Calculated properties

## amorphous In-Zn-O with In:Zn = 2:1, In atom (bonded to 6 O; 2.69 Å from the defect) at interstitial H (charge -1; as a hydroxyl; nearest metals In at 2.4 Å, In at 2.7 Å, In at 2.7 Å, In at 2.8 Å and Zn at 2.8 Å)
r²SCAN results
remark: not checked against measurements; a learned potential made the glass; the structure isn't a minimum in HSE06; it may ionize in a larger cell; metals trap two of the electrons, and in HSE06 such forms are almost never as stable as charge +1; without the cell's charged background, about 0.2 eV higher per unit of positive charge; with the core hole its sign may differ
initial-state contribution to the In 1s binding energy shift from the average over In atoms in the defect-free film: 0.31 eV
ΔEB(In 1s, initial state) with respect to the same site in the defect-free cell: 0.11 eV

## amorphous In-Zn-O with In:Zn = 1:2, In atom (bonded to 5 O and 1 H; to 6 O without the defect; 2.08 Å from the defect) at an O vacancy holding one H (charge +1; as H on metal; the missing O was bonded to 2 In and 2 Zn; nearest metals Zn at 2.0 Å, In at 2.1 Å, Zn at 2.1 Å, In at 2.5 Å and Zn at 2.9 Å)
r²SCAN results
remark: not checked against measurements; a learned potential made the glass; without the cell's charged background, about 0.2 eV higher per unit of positive charge; with the core hole its sign may differ
initial-state contribution to the In 1s binding energy shift from the average over In atoms in the defect-free film: 0.09 eV
ΔEB(In 1s, initial state) with respect to the same site in the defect-free cell: 0.28 eV

## a-In2O3, In atom (bonded to 5 O; 3.35 Å from the defect) at interstitial H (charge -1; as H on metal; nearest metals In at 1.9 Å, In at 2.1 Å, In at 2.9 Å, In at 3.3 Å and In at 3.4 Å)
r²SCAN results
remark: not checked against measurements; a learned potential made the glass; usually not the lowest form at this charge; without the cell's charged background, about 0.2 eV higher per unit of positive charge; with the core hole its sign may differ
initial-state contribution to the In 1s binding energy shift from the average over In atoms in the defect-free film: -0.35 eV
ΔEB(In 1s, initial state) with respect to the same site in the defect-free cell: 0.07 eV

## amorphous In-Ga-O with In:Ga = 1:5, In atom (bonded to 5 O; 3.12 Å from the defect) at interstitial H (charge -1; as a hydroxyl; nearest metals Ga at 2.6 Å, Ga at 2.7 Å, Ga at 2.8 Å, Ga at 2.9 Å and Ga at 3.0 Å)
r²SCAN results
remark: not checked against measurements; a learned potential made the glass; metals trap two of the electrons, and in HSE06 such forms are almost never as stable as charge +1; includes a lasting rearrangement of the glass; without the cell's charged background, about 0.2 eV higher per unit of positive charge; with the core hole its sign may differ
initial-state contribution to the In 1s binding energy shift from the average over In atoms in the defect-free film: 0.23 eV
ΔEB(In 1s, initial state) with respect to the same site in the defect-free cell: -0.13 eV

## amorphous In-Ga oxide (In:Ga = 3:1), In atom (bonded to 6 O; 2.94 Å from the defect) at an O vacancy (charge +2; the missing O was bonded to 2 In and 1 Ga; nearest metals Ga at 2.3 Å, In at 2.5 Å, In at 2.5 Å, Ga at 2.6 Å and In at 2.9 Å)
r²SCAN results
remark: not checked against measurements; a learned potential made the glass; without the cell's charged background, about 0.2 eV higher per unit of positive charge; with the core hole its sign may differ
initial-state contribution to the In 1s binding energy shift from the average over In atoms in the defect-free film: 0.35 eV
ΔEB(In 1s, initial state) with respect to the same site in the defect-free cell: 0.29 eV

## amorphous oxide with a metal composition of In:Ga:Zn = 2:3:1, In atom (bonded to 5 O; 3.33 Å from the defect) at an O vacancy (charge 0; the missing O was bonded to 1 In and 2 Ga; nearest metals In at 1.3 Å, Ga at 1.8 Å, Ga at 2.4 Å, In at 3.3 Å and Zn at 3.5 Å)
r²SCAN results
remark: not checked against measurements; a learned potential made the glass; with the core hole its sign may differ
initial-state contribution to the In 1s binding energy shift from the average over In atoms in the defect-free film: 0.11 eV
ΔEB(In 1s, initial state) with respect to the same site in the defect-free cell: 0.09 eV

## amorphous In-Zn-O with In:Zn = 1:5, In atom (bonded to 5 O and 1 H; to 6 O without the defect; 2.27 Å from the defect) at an O vacancy holding one H (charge -1; as H on metal; the missing O was bonded to 1 In and 3 Zn; nearest metals Zn at 1.9 Å, Zn at 2.0 Å, Zn at 2.1 Å, In at 2.6 Å and Zn at 3.1 Å)
r²SCAN results
remark: not checked against measurements; a learned potential made the glass; metals trap two of the electrons, and in HSE06 such forms are almost never as stable as charge +1; without the cell's charged background, about 0.2 eV higher per unit of positive charge; with the core hole its sign may differ
initial-state contribution to the In 1s binding energy shift from the average over In atoms in the defect-free film: 0.11 eV
ΔEB(In 1s, initial state) with respect to the same site in the defect-free cell: 0.23 eV

## amorphous In-Ga-Zn oxide (In:Ga:Zn = 2:1:3), In atom (bonded to 6 O; 3.77 Å from the defect) at an O vacancy holding one H (charge +1; as H on metal; the missing O was bonded to 4 In; nearest metals In at 2.1 Å, In at 2.2 Å, In at 2.4 Å, In at 2.7 Å and Zn at 3.0 Å)
r²SCAN results
remark: not checked against measurements; a learned potential made the glass; without the cell's charged background, about 0.2 eV higher per unit of positive charge; with the core hole its sign may differ
initial-state contribution to the In 1s binding energy shift from the average over In atoms in the defect-free film: -0.05 eV
ΔEB(In 1s, initial state) with respect to the same site in the defect-free cell: 0.04 eV